Simulation summary

W2NbCN2 (P-6m2), -2.4% biaxial strain parallel to (0001) by PET-OMAD-S (machine-learned potential) -> strain-induced change in total energy 25.73 meV atom⁻¹, average of the two in-plane principal stresses (tension taken as positive) -17.21 GPa
GaInN2 (Pmc21), uniaxially strained by +1.5% along [010] by PBEsol -> volume per atom 13.4 A^3/atom